Calculated properties

At the r²SCAN+rVV10 level, the ligand transfer F* + Zn(CH3)2 → CH3* + ZnF(CH3), which hands CH3 to a top Al atom (originally bonded to 6 F) on α-AlF3(01-12) at its sixfold site (1.92 nm² cell) (remark: not checked against measurements) shows an adsorption energy of the unreacted molecule (negative = exothermic) of -1.17 eV, an energy change of reaction, separated reactants to products after desorption of 0.99 eV, a ΔE from separated reactants to adsorbed products, prior to desorption of 0.34 eV and an energy of the desorbed gaseous product relative to its adsorbed state of 0.65 eV.